Computed values

r2SCAN+rVV10 predicts that Cs₄Cu₂BiAs (space group Amm2, No. 38) has an average Bader volume per Cs atom of 39.2 Å3, an average Bader volume per Cu atom of 24.4 Å3, an average Bader volume per Bi atom of 51.5 Å3 and an average Bader volume per As atom of 38.4 Å3.

r2SCAN meta-GGA gives ZrRh₄Zn₃ (space group P4/mmm, No. 123) an average Bader volume per Zr atom of 11.8 Å3, an average Bader volume per Rh atom of 17.2 Å3 and an average Bader volume per Zn atom of 11.1 Å3.

r2SCAN meta-GGA predicts that Mg₂Fe₃Sn (space group R-3m, No. 166) has an average Bader volume per Mg atom of 6.4 Å3, an average Bader volume per Fe atom of 19.6 Å3 and an average Bader volume per Sn atom of 27.4 Å3.

r2SCAN meta-GGA gives LaPdAu₂Zn₂ (space group Cmmm, No. 65) an average Bader volume per La atom of 22.0 Å3, an average Bader volume per Pd atom of 20.9 Å3, an average Bader volume per Au atom of 21.4 Å3 and an average Bader volume per Zn atom of 14.7 Å3.

r2SCAN+rVV10 gives BaPaTaS₆ (space group P-31c, No. 163) an average Bader volume per Ba atom of 28.2 Å3, an average Bader volume per Pa atom of 18.7 Å3, an average Bader volume per Ta atom of 12.0 Å3 and an average Bader volume per S atom of 32.0 Å3.

r2SCAN+rVV10 gives Rb₂PtI₄Cl₂ (space group C2/m, No. 12) an average Bader volume per Rb atom of 28.4 Å3, an average Bader volume per Pt atom of 17.1 Å3, an average Bader volume per I atom of 44.4 Å3 and an average Bader volume per Cl atom of 30.9 Å3.

r2SCAN meta-GGA predicts that CrFe14Ga (space group Cmmm) has an average Bader volume per Cr atom of 11.2 Å3, an average Bader volume per Fe atom of 11.9 Å3 and an average Bader volume per Ga atom of 13.2 Å3.

r2SCAN meta-GGA predicts that CsLiF2 (space group C2/c) has an average Bader volume per Cs atom of 33.4 Å3, an average Bader volume per Li atom of 2.9 Å3 and an average Bader volume per F atom of 17.2 Å3.

r2SCAN meta-GGA gives Ca₂Cu₅Zn₅ (space group Pmmm, No. 47) an average Bader volume per Ca atom of 13.7 Å3, an average Bader volume per Cu atom of 16.6 Å3 and an average Bader volume per Zn atom of 15.9 Å3.

r2SCAN+U predicts that SrFe₃(P₂O₇)₂ (space group P2₁/c, No. 14) has an average Bader volume per Sr atom of 17.3 Å3, an average Bader volume per Fe atom of 9.7 Å3, an average Bader volume per P atom of 2.8 Å3 and an average Bader volume per O atom of 14.5 Å3.

r2SCAN+rVV10 predicts that Ca3GeCl8 (space group R-3m) has an average Bader volume per Ca atom of 13.2 Å3, an average Bader volume per Ge atom of 16.7 Å3 and an average Bader volume per Cl atom of 32.8 Å3.

r2SCAN meta-GGA gives La₂NiAl (space group R3m, No. 160) an average Bader volume per La atom of 27.2 Å3, an average Bader volume per Ni atom of 24.0 Å3 and an average Bader volume per Al atom of 19.5 Å3.

r2SCAN meta-GGA predicts that CoRuRh₂ (space group Pmmm, No. 47) has an average Bader volume per Co atom of 10.4 Å3, an average Bader volume per Ru atom of 13.6 Å3 and an average Bader volume per Rh atom of 14.2 Å3.

r2SCAN meta-GGA predicts that Ag₃PtF₇ (space group Cm, No. 8) has an average Bader volume per Ag atom of 18.6 Å3, an average Bader volume per Pt atom of 12.3 Å3 and an average Bader volume per F atom of 13.0 Å3.

r2SCAN+U+rVV10 gives SrCoI₄ (space group I4₁/amd, No. 141) an average Bader volume per Sr atom of 20.5 Å3, an average Bader volume per Co atom of 15.5 Å3 and an average Bader volume per I atom of 52.4 Å3.

r2SCAN meta-GGA gives Ba₄CeRh₃O₁₂ (space group C2/m, No. 12) an average Bader volume per Ba atom of 22.9 Å3, an average Bader volume per Ce atom of 14.7 Å3, an average Bader volume per Rh atom of 10.3 Å3 and an average Bader volume per O atom of 12.8 Å3.

r2SCAN meta-GGA predicts that La3Mg7Ge4 (space group C2/m) has an average Bader volume per La atom of 26.0 Å3, an average Bader volume per Mg atom of 11.6 Å3 and an average Bader volume per Ge atom of 41.7 Å3.

r2SCAN meta-GGA predicts that K₂In₂RuO₆ (space group C2/m, No. 12) has an average Bader volume per K atom of 18.8 Å3, an average Bader volume per In atom of 12.3 Å3, an average Bader volume per Ru atom of 11.2 Å3 and an average Bader volume per O atom of 14.7 Å3.

r2SCAN meta-GGA gives Pt₇Ge₂B₂ (space group Cmmm, No. 65) an average Bader volume per Pt atom of 17.5 Å3, an average Bader volume per Ge atom of 12.7 Å3 and an average Bader volume per B atom of 6.2 Å3.

r2SCAN meta-GGA gives Au7Zn5 (space group C2/m) an average Bader volume per Au atom of 19.3 Å3 and an average Bader volume per Zn atom of 11.9 Å3.

r2SCAN meta-GGA predicts that SrY₃V₄O₁₆ (space group P-4m2, No. 115) has an average Bader volume per Sr atom of 14.8 Å3, an average Bader volume per Y atom of 12.3 Å3, an average Bader volume per V atom of 7.5 Å3 and an average Bader volume per O atom of 15.6 Å3.

r2SCAN meta-GGA predicts that Mg₂Zr₂CuAgAu₂ (space group P-4m2, No. 115) has an average Bader volume per Mg atom of 5.8 Å3, an average Bader volume per Zr atom of 14.8 Å3, an average Bader volume per Cu atom of 20.6 Å3, an average Bader volume per Ag atom of 23.7 Å3 and an average Bader volume per Au atom of 29.7 Å3.

r2SCAN+rVV10 predicts that Ag₂Sn₃Se₈ (space group C2/m, No. 12) has an average Bader volume per Ag atom of 19.9 Å3, an average Bader volume per Sn atom of 17.1 Å3 and an average Bader volume per Se atom of 30.3 Å3.

r2SCAN meta-GGA predicts that wurtzite aluminum phosphide has an average Bader volume per Al atom of 6.3 Å3 and an average Bader volume per P atom of 34.8 Å3.

r2SCAN meta-GGA gives Cd₂OS (space group Cm, No. 8) an average Bader volume per Cd atom of 18.7 Å3, an average Bader volume per O atom of 15.1 Å3 and an average Bader volume per S atom of 28.0 Å3.

r2SCAN+U predicts that SrPuBr₆ (space group R-3, No. 148) has an average Bader volume per Sr atom of 20.3 Å3, an average Bader volume per Pu atom of 19.3 Å3 and an average Bader volume per Br atom of 41.3 Å3.

r2SCAN meta-GGA predicts that La₂MnAl₃ (space group P6₃/mmc, No. 194) has an average Bader volume per La atom of 23.7 Å3, an average Bader volume per Mn atom of 20.2 Å3 and an average Bader volume per Al atom of 22.2 Å3.

r2SCAN+U+rVV10 predicts that K2Tl2CrCl6 (space group C2/m) has an average Bader volume per K atom of 20.8 Å3, an average Bader volume per Tl atom of 33.2 Å3, an average Bader volume per Cr atom of 12.2 Å3 and an average Bader volume per Cl atom of 32.8 Å3.

r2SCAN meta-GGA gives Ca₃Pt₂Zn (space group Pnma, No. 62) an average Bader volume per Ca atom of 15.1 Å3, an average Bader volume per Pt atom of 39.1 Å3 and an average Bader volume per Zn atom of 19.6 Å3.

r2SCAN+rVV10 predicts that La₆Pt₂Se₃S (space group C2/m, No. 12) has an average Bader volume per La atom of 22.7 Å3, an average Bader volume per Pt atom of 34.3 Å3, an average Bader volume per Se atom of 33.2 Å3 and an average Bader volume per S atom of 29.2 Å3.

r2SCAN meta-GGA predicts that La₂Ag₃Ga₄Al (space group P-4m2, No. 115) has an average Bader volume per La atom of 23.3 Å3, an average Bader volume per Ag atom of 22.4 Å3, an average Bader volume per Ga atom of 20.3 Å3 and an average Bader volume per Al atom of 14.2 Å3.

r2SCAN meta-GGA predicts that WMo₄Si₃ (space group I4/mcm, No. 140) has an average Bader volume per W atom of 15.0 Å3, an average Bader volume per Mo atom of 14.5 Å3 and an average Bader volume per Si atom of 13.7 Å3.